{"formula": "RbInSn2", "sg": "P212121", "xc": "r2SCAN", "net magnetic moment [μB per atom]": 0.00}